1. Sc2Mo3O12 in Ia-3d: r2SCAN density 3.34 g/cm³, energy above competing phases 51 meV/atom, cohesive energy 6.09 eV/atom
2. cubic RhSbS in P213: r2SCAN density 7.63 g/cm³, energy above competing phases -131 meV/atom, cohesive energy 4.32 eV/atom [observed: density = 7.79 g/cm³ (pyrite type, 298 K, ordered, X-ray density)]